Calculated properties

Within HISS, N2 as a molecular interstitial in an amorphous oxide with cation composition In:Zn = 1:5 (void-adjacent site average) (remark: a learned potential made the glass; not checked against measurements; a lower hop is often missed; one hop doesn't show how mobile it is) is found to have a minimum Ea for one intersite jump of N2 (q = 0) of 1.59 eV.
Within r2SCAN on HSE06 geometries, the Zn_Ga–Fe_Ga complex in beta-gallium oxide (charge +1, spin 3/2, on the Ga site with 4 O at a mean 1.84 Å and the Ga site with 6 O at a mean 2.00 Å, about C1 symmetry, nucleus: Ga with 6 O at 1.91 to 2.11 Å, 3.09 Å from the atom with the most spin) (remark: the ground state is unsure) is found to have a ⁶⁹Ga nuclear quadrupole coupling eQV_zz/h of 19.0 MHz and a Voronoi atomic spin population ρ of 0.003 electrons.